{"compound": "TiRu2Si", "system": "(110) film, about 15 Å thick, with Ge for the outermost Si", "method": "PBEsol", "mean nearest-neighbor separation [Å]": 2.536, "thickness between the outermost atoms [Å]": 12.87, "distance from a substituted site to the nearest host atom in the film [Å]": 2.560}
{"compound": "orthorhombic CuTa2O6(1 0 0) surface", "space_group": "Imm2, no. 44", "system": "d_slab = 5.7 Å", "method": "HSE06", "mean nearest-neighbor separation [Å]": 1.841, "height difference between the highest and lowest nuclei in the film [Å]": 4.870, "minimum nearest-neighbour distance [Å]": 1.806}
{"compound": "Sc2CoSi2", "space_group": "P4/mbm", "system": "(100) surface, 6.1 Å film", "method": "r2SCAN", "mean nearest-neighbor separation [Å]": 2.402, "height difference between the highest and lowest nuclei in the film [Å]": 4.886, "minimum nearest-neighbour distance [Å]": 2.189}
{"compound": "KSmF4", "space_group": "Pnma", "system": "(001) surface, 15.3 Å film", "method": "PBEsol", "mean nearest-neighbor separation [Å]": 2.348, "height difference between the highest and lowest nuclei in the film [Å]": 13.47, "minimum nearest-neighbour distance [Å]": 2.225}
{"compound": "CaMn2NP", "system": "slab model of the (100) surface, roughly 7 angstroms thick, using the ordered phase's crystallographic axes, outermost manganese atoms replaced by iron", "method": "PBEsol", "mean nearest-neighbor separation [Å]": 1.979, "thickness between the outermost atoms [Å]": 5.337, "distance from a substituted site to the nearest host atom in the film [Å]": 1.688}
{"compound": "CoPt2Ni4", "space_group": "R3m", "system": "(11-20) surface, 3.9 Å film", "method": "r2SCAN", "mean nearest-neighbor separation [Å]": 2.410, "height difference between the highest and lowest nuclei in the film [Å]": 2.766, "minimum nearest-neighbour distance [Å]": 2.220}
{"compound": "AlB2P2As", "system": "slab model of the (100) surface, roughly 9 angstroms thick, using the ordered phase's crystallographic axes, outermost arsenic atoms replaced by antimony", "method": "PBEsol", "mean nearest-neighbor separation [Å]": 2.052, "thickness between the outermost atoms [Å]": 7.664, "distance from a substituted site to the nearest host atom in the film [Å]": 2.205}
{"compound": "Zr2MnRh", "space_group": "P4/mmm", "system": "(110) surface, 9.0 Å film", "method": "PBEsol", "mean nearest-neighbor separation [Å]": 2.674, "height difference between the highest and lowest nuclei in the film [Å]": 6.924, "minimum nearest-neighbour distance [Å]": 2.605}
{"compound": "orthorhombic ordered W0.5Mo0.5S0.5Se1.5", "space_group": "Pmc2_1, no. 26", "system": "atomically thin sheet, number of layers: 1", "method": "HSE06+D3", "mean nearest-neighbor separation [Å]": 2.447, "thickness between the outermost atoms [Å]": 3.367, "unit-cell edge length a [Å]": 3.237, "lattice parameter b [Å]": 5.600}
{"compound": "cadmoselite (CdSe)", "system": "(10-10) surface plane, d_slab = 3.7 Å", "method": "r2SCAN", "mean nearest-neighbor separation [Å]": 2.583, "height difference between the highest and lowest nuclei in the film [Å]": 1.875, "minimum nearest-neighbour distance [Å]": 2.583}
{"compound": "trigonal CoAl3(10-10) surface", "space_group": "P-3m1, no. 164", "system": "d_slab = 14.6 Å", "method": "r2SCAN", "mean nearest-neighbor separation [Å]": 2.480, "height difference between the highest and lowest nuclei in the film [Å]": 12.90, "minimum nearest-neighbour distance [Å]": 2.359}
{"compound": "monoclinic ordered HfS1.5Se0.5", "space_group": "P2_1/m, no. 11", "system": "atomically thin sheet, number of layers: 1", "method": "HSE06+D3", "mean nearest-neighbor separation [Å]": 2.554, "thickness between the outermost atoms [Å]": 3.032, "unit-cell edge length a [Å]": 3.651, "lattice parameter b [Å]": 6.320}
{"compound": "monoclinic NbV6Mo2(1 0 0) surface", "space_group": "C2/m, no. 12", "system": "d_slab = 9.1 Å", "method": "r2SCAN", "mean nearest-neighbor separation [Å]": 2.514, "height difference between the highest and lowest nuclei in the film [Å]": 7.458, "minimum nearest-neighbour distance [Å]": 2.378}
{"compound": "monoclinic SrPt2InSb(0 1 0) surface", "space_group": "P2_1/m, no. 11", "system": "d_slab = 9.0 Å", "method": "r2SCAN", "mean nearest-neighbor separation [Å]": 2.743, "height difference between the highest and lowest nuclei in the film [Å]": 7.834, "minimum nearest-neighbour distance [Å]": 2.642}
{"compound": "tetragonal Sc5Co4Pd(1 1 0) surface", "space_group": "P4/mmm, no. 123", "system": "d_slab = 4.3 Å", "method": "r2SCAN", "mean nearest-neighbor separation [Å]": 2.428, "height difference between the highest and lowest nuclei in the film [Å]": 2.463, "minimum nearest-neighbour distance [Å]": 2.377}
{"compound": "VRh5", "system": "slab model of the (010) surface, around 11 angstroms thick, outermost rhodium swapped out for ruthenium", "method": "PBEsol", "mean nearest-neighbor separation [Å]": 2.573, "thickness between the outermost atoms [Å]": 9.213, "distance from a substituted site to the nearest host atom in the film [Å]": 2.517}
{"compound": "hexagonal ordered Ba0.5Ca0.5As(11-20) surface", "space_group": "P-6m2, no. 187", "system": "d_slab = 14.2 Å", "method": "r2SCAN", "mean nearest-neighbor separation [Å]": 2.823, "height difference between the highest and lowest nuclei in the film [Å]": 12.04, "minimum nearest-neighbour distance [Å]": 2.530}
{"compound": "orthorhombic Fe5Co6Si(0 0 1) surface", "space_group": "Immm, no. 71", "system": "d_slab = 11.8 Å", "method": "PBEsol", "mean nearest-neighbor separation [Å]": 2.375, "height difference between the highest and lowest nuclei in the film [Å]": 9.986, "minimum nearest-neighbour distance [Å]": 2.304}
{"compound": "Mg4Pt2Ga3", "space_group": "C2/m", "system": "(110) surface, 8.1 Å film", "method": "r2SCAN", "mean nearest-neighbor separation [Å]": 2.577, "height difference between the highest and lowest nuclei in the film [Å]": 7.496, "minimum nearest-neighbour distance [Å]": 2.440}
{"compound": "orthorhombic ScRhGe(0 1 0) surface", "space_group": "Pnma, no. 62", "system": "d_slab = 6.2 Å", "method": "r2SCAN", "mean nearest-neighbor separation [Å]": 2.552, "height difference between the highest and lowest nuclei in the film [Å]": 4.339, "minimum nearest-neighbour distance [Å]": 2.458}
{"compound": "BaMg2AgGa", "space_group": "I4mm", "system": "(100) surface, 9.3 Å film", "method": "PBEsol", "mean nearest-neighbor separation [Å]": 2.832, "height difference between the highest and lowest nuclei in the film [Å]": 6.917, "minimum nearest-neighbour distance [Å]": 2.580}
{"compound": "monoclinic In2Sb4Te9", "space_group": "Cm, no. 8", "system": "atomically thin sheet, 2-layer", "method": "HSE06+D3", "mean nearest-neighbor separation [Å]": 2.962, "thickness between the outermost atoms [Å]": 17.46, "mean interlayer distance [Å]": 10.26}
{"compound": "TiRh2", "system": "(010) film, about 12 Å thick, with Ta for the outermost Ti", "method": "PBEsol", "mean nearest-neighbor separation [Å]": 2.624, "thickness between the outermost atoms [Å]": 9.955, "distance from a substituted site to the nearest host atom in the film [Å]": 2.587}
{"compound": "cubic HfFe2Ge(1 1 0) surface", "space_group": "Fm-3m, no. 225", "system": "d_slab = 4.2 Å", "method": "PBEsol", "mean nearest-neighbor separation [Å]": 2.449, "height difference between the highest and lowest nuclei in the film [Å]": 2.502, "minimum nearest-neighbour distance [Å]": 2.448}